Calculated properties

HSE06 predicts that wurtzite Al0.75Sc0.25N with 8.33% Mg and 8.33% Zr on the cation sublattice (single-domain, fully relaxed Al28Sc12Zr4Mg4N48 supercell, one special quasi-random structure) (remark: not checked against measurements) has an elastic constant C11 of 295 GPa, an elastic constant C12 of 145 GPa, an elastic constant C13 of 132 GPa, an elastic constant C33 of 187 GPa and an elastic constant C44 of 101 GPa.
r2SCAN+rVV10 predicts that wurtzite AlN with 16.7% Mg and 16.7% Hf on the cation sublattice ((0001) monodomain film, in-plane biaxial strain 0%, a single quasi-random Al32Mg8Hf8N48 configuration) (remark: not checked against measurements) has an elastic constant C11 of 313 GPa, an elastic constant C12 of 140 GPa, an elastic constant C13 of 122 GPa, an elastic constant C33 of 232 GPa and an elastic constant C44 of 101 GPa.
r2SCAN+rVV10 predicts that Sc-doped wurtzite AlN with Sc on 50% of cation sites ((0001) monodomain film, in-plane biaxial strain -3%, a single quasi-random Al24Sc24N48 configuration) (remark: not checked against measurements) has an elastic constant C11 of 297 GPa, an elastic constant C12 of 166 GPa, an elastic constant C13 of 142 GPa, an elastic constant C33 of 190 GPa and an elastic constant C44 of 87 GPa.
LDA predicts that ZrO2:(Y,Ta) in the polar Pca2₁ phase, on 6.25% and 6.25% of cation sites respectively (zero stress, single Zr28Y2Ta2O64 SQS, single domain, axis 1 ∥ long axis, axis 3 ∥ P (fluorite reference)) (remark: not checked against measurements) has an elastic constant C11 of 394 GPa, an elastic constant C22 of 389 GPa, an elastic constant C33 of 366 GPa, an elastic constant C23 of 133 GPa, an elastic constant C13 of 128 GPa and an elastic constant C12 of 164 GPa.
r2SCAN+rVV10 gives Pca2₁ HfO2 with 12.5% La on cation sites, compensated by vacancies on 3.12% of O sites (ε_biax = 0%, (001) film, one Hf28La4O62 SQS, monodomain, axes: 1 long, 3 along P (P = 0 in fluorite)) (remark: not checked against measurements) an elastic constant C11 of 319 GPa, an elastic constant C22 of 359 GPa, an elastic constant C33 of 379 GPa, an elastic constant C23 of 134 GPa, an elastic constant C13 of 118 GPa and an elastic constant C12 of 131 GPa.
LDA predicts that HfO2 (polar orthorhombic, Pca2_1) co-doped with La on 12.5% and Ti on 6.25% of cation sites, with charge-compensating vacancies on 3.12% of the O sublattice (zero stress, single Hf26La4Ti2O62 SQS, single domain, axis 1 ∥ long axis, axis 3 ∥ P (fluorite reference)) (remark: not checked against measurements; the polar phase is strongly distorted) has an elastic constant C11 of 283 GPa, an elastic constant C22 of 355 GPa, an elastic constant C33 of 361 GPa, an elastic constant C23 of 147 GPa, an elastic constant C13 of 101 GPa and an elastic constant C12 of 148 GPa.
r²SCAN gives polar orthorhombic (Pca21) ZrO2 with N on 3.12% of the anion sites and compensating vacancies on 1.56% of the O sites (monodomain (001) film under -2% biaxial epitaxial strain, Zr32O61N2 cell, long axis along 1, polarization (relative to fluorite) along 3) (remark: not checked against measurements) an elastic constant C11 of 428 GPa, an elastic constant C22 of 395 GPa, an elastic constant C33 of 419 GPa, an elastic constant C23 of 152 GPa, an elastic constant C13 of 133 GPa and an elastic constant C12 of 192 GPa.
LDA predicts that wurtzite GaN with 16.7% Zn and 16.7% Si on the cation sublattice ((0001) monodomain film, in-plane biaxial strain 0%, a single quasi-random Ga32Zn8Si8N48 configuration) (remark: not checked against measurements) has an elastic constant C11 of 359 GPa, an elastic constant C12 of 138 GPa, an elastic constant C13 of 104 GPa, an elastic constant C33 of 402 GPa and an elastic constant C44 of 94 GPa.